According to r²SCAN+rVV10 with HSE06 band edges, a cubic TiC(100) contact to tetragonal ZnGa₂Te₄(100) (remark: this method failed a lab check: a barrier's change between two metals on one substrate) has an electron barrier height of 0.198 eV and a hole barrier height of 1.34 eV.

At the r²SCAN+rVV10 with HSE06 band edges level, I4/mmm MoSi2(001) on P4/nmm BaHfN2(001) (remark: this method failed a lab check: a barrier's change between two metals on one substrate) shows an electron barrier height of 1.79 eV and a hole barrier height of 0.351 eV.

At the r²SCAN+rVV10 with HSE06 band edges level, single-layer WSe₂/Cr(110) (remark: this method failed a lab check: a barrier's change between two contacts, against spectra) shows an electron barrier height of 0.759 eV and a hole barrier height of 0.990 eV.

At the r²SCAN+rVV10 with HSE06 band edges level, a fluorite-type PtIn₂(110) contact to tetragonal AgGaSe₂(101) (remark: this method failed a lab check: a barrier's change between two metals on one substrate) shows an electron barrier height of 0.507 eV and a hole barrier height of 0.882 eV.

At the r²SCAN with HSE06 band edges level, Sn on InGaAs2(001) (remark: this method failed a lab check: a barrier's change between two contacts on one III–V crystal; this method failed a lab check: a barrier's change between two nitrides or other such compounds on Si or Ge) shows an electron barrier height of 0.00956 eV and a hole barrier height of 0.509 eV.

According to r²SCAN+rVV10 with HSE06 band edges, P-6m2 ZrTe(10-10) on Pbam PbZrO3(001) (remark: this method failed a lab check: a barrier's change between two metals on one substrate) has an electron barrier height of 2.30 eV and a hole barrier height of 1.24 eV.

According to r²SCAN+rVV10 with HSE06 band edges, a fcc Pt(100) contact to pyrochlore La₂Sn₂O₇(100) (remark: this method failed a lab check: a barrier's change between two metals on one substrate) has an electron barrier height of 3.07 eV and a hole barrier height of 1.37 eV.

At the r²SCAN with HSE06 band edges level, InGaAs₂(001) contacted by Co (remark: this method failed a lab check: a barrier's change between two contacts on one III–V crystal; this method failed a lab check: a barrier's change between two nitrides or other such compounds on Si or Ge) shows an electron barrier height of 0.0700 eV and a hole barrier height of 0.449 eV.

At the r²SCAN+rVV10 with HSE06 band edges level, a fcc Au(111) contact to trigonal BaMg₂Bi₂(0001) (remark: this method failed a lab check: a barrier's change between two metals on one substrate) shows an electron barrier height of 0.652 eV.

According to r²SCAN with HSE06 band edges, AlGaAs₂(001) contacted by Y₃Si₅ (remark: this method failed a lab check: a barrier's change between two contacts on one III–V crystal; this method failed a lab check: a barrier's change between two nitrides or other such compounds on Si or Ge) has an electron barrier height of 0.598 eV and a hole barrier height of 1.14 eV.

According to r²SCAN with HSE06 band edges, Ta on InGaP2(001) (remark: this method failed a lab check: a barrier's change between two contacts on one III–V crystal; this method failed a lab check: a barrier's change between two nitrides or other such compounds on Si or Ge) has an electron barrier height of 0.910 eV and a hole barrier height of 0.823 eV.

At the r²SCAN+rVV10 with HSE06 band edges level, an orthorhombic BaPd(010) contact to tetragonal AlInP₂(100) [zincblende (110)] (remark: this method failed a lab check: a barrier's change between two metals on one substrate) shows an electron barrier height of 1.00 eV and a hole barrier height of 1.19 eV.

At the r²SCAN+rVV10 with HSE06 band edges level, Fm-3m Al(110) on I41/a CaMoO4(112) (remark: this method failed a lab check: a barrier's change between two metals on one substrate) shows an electron barrier height of 0.403 eV and a hole barrier height of 4.42 eV.

At the r²SCAN with HSE06 band edges level, CdS(101̄0) contacted by Ru₂Si (remark: this method failed a lab check: a barrier's change between two contacts on one III–V crystal; this method failed a lab check: a barrier's change between two nitrides or other such compounds on Si or Ge) shows an electron barrier height of 0.103 eV and a hole barrier height of 2.06 eV.

According to r²SCAN+rVV10 with HSE06 band edges, a cubic Fe₃O₄(100) contact to cubic CrN(100) (remark: this method failed a lab check: a barrier's change between two metals on one substrate) has an electron barrier height of 0.793 eV and a hole barrier height of 0.825 eV.

According to r²SCAN+rVV10 with HSE06 band edges, Nb(110) on top of BaF₂(111) has an electron barrier height of 2.26 eV.

At the r²SCAN+rVV10 with HSE06 band edges level, a hexagonal Mg(0001) contact to rhombohedral KPrO₂(0001) (remark: this method failed a lab check: a barrier's change between two metals on one substrate; 4f levels left out) shows an electron barrier height of 4.28 eV and a hole barrier height of 0.743 eV.

At the r²SCAN+rVV10 with HSE06 band edges level, Cmcm Hf3AlN(001) on Pnma SrZrO3(001) (remark: this method failed a lab check: a barrier's change between two metals on one substrate) shows an electron barrier height of 0.760 eV and a hole barrier height of 4.54 eV.

At the r²SCAN+rVV10 with HSE06 band edges level, single-layer MoSe₂/Ag(100) (remark: this method failed a lab check: a barrier's change between two contacts, against spectra) shows an electron barrier height of 0.521 eV and a hole barrier height of 1.28 eV.

According to r²SCAN with HSE06 band edges, Ga₂AsSb(001) contacted by In (remark: this method failed a lab check: a barrier's change between two contacts on one III–V crystal; this method failed a lab check: a barrier's change between two nitrides or other such compounds on Si or Ge) has an electron barrier height of 0.274 eV and a hole barrier height of 0.138 eV.

According to r²SCAN+rVV10 with HSE06 band edges, a rhombohedral Sb(0001) contact to orthorhombic GeS(100) (remark: this method failed a lab check: a barrier's change between two metals on one substrate) has an electron barrier height of 0.855 eV and a hole barrier height of 0.834 eV.

According to r²SCAN+rVV10 with HSE06 band edges, P63/mmc Hf(10-10) on F-43m BN(110) (remark: this method failed a lab check: a barrier's change between two metals on one substrate) has an electron barrier height of 2.98 eV and a hole barrier height of 2.81 eV.

At the r²SCAN+rVV10 with HSE06 band edges level, a fcc Al(111) contact to trigonal CdAs₂O₆(101̄2) (remark: this method failed a lab check: a barrier's change between two metals on one substrate) shows an electron barrier height of 0.00190 eV and a hole barrier height of 4.22 eV.

According to r²SCAN with HSE06 band edges, Ga₂AsSb(001) contacted by Ru₂Si (remark: this method failed a lab check: a barrier's change between two contacts on one III–V crystal; this method failed a lab check: a barrier's change between two nitrides or other such compounds on Si or Ge) has an electron barrier height of 0.0260 eV and a hole barrier height of 0.386 eV.

At the r²SCAN+rVV10 with HSE06 band edges level, a fcc Al(111) contact to trigonal SnS₂(0001), fit 2 (remark: this method failed a lab check: a barrier's change between two metals on one substrate) shows an electron barrier height of 1.01 eV and a hole barrier height of 1.27 eV.

According to r²SCAN+rVV10 with HSE06 band edges, Pm-3m ThTe(100) on Ia-3d Y3Al5O12(100) (remark: this method failed a lab check: a barrier's change between two metals on one substrate) has an electron barrier height of 1.09 eV and a hole barrier height of 5.16 eV.

According to r²SCAN+rVV10 with HSE06 band edges, a fcc Au(100) contact to β-NaN₃(011̄2) (remark: this method failed a lab check: a barrier's change between two metals on one substrate) has an electron barrier height of 3.49 eV and a hole barrier height of 1.74 eV.

According to r²SCAN+rVV10 with HSE06 band edges, Ni(111) on top of NaCl(110) has an electron barrier height of 2.53 eV.

At the r²SCAN+rVV10 with HSE06 band edges level, a cubic TiW(100) [bcc (100)] contact to orthorhombic As₂SO₆(001) (remark: this method failed a lab check: a barrier's change between two metals on one substrate) shows an electron barrier height of 4.10 eV and a hole barrier height of 1.61 eV.

At the r²SCAN+rVV10 with HSE06 band edges level, a cubic ScPt(111) contact to cubic Rb₂O(111) (remark: this method failed a lab check: a barrier's change between two metals on one substrate) shows an electron barrier height of -0.0829 eV and a hole barrier height of 2.83 eV.

According to r²SCAN with HSE06 band edges, ZrSi2 on AlGaAs2(001) (remark: this method failed a lab check: a barrier's change between two contacts on one III–V crystal; this method failed a lab check: a barrier's change between two nitrides or other such compounds on Si or Ge) has an electron barrier height of 0.796 eV and a hole barrier height of 0.943 eV.

According to r²SCAN+rVV10 with HSE06 band edges, a cubic Ir(100) contact to tetragonal AlInAs₂(100) [zincblende (110)], fit 3 (remark: this method failed a lab check: a barrier's change between two metals on one substrate) has an electron barrier height of 1.08 eV and a hole barrier height of 0.313 eV.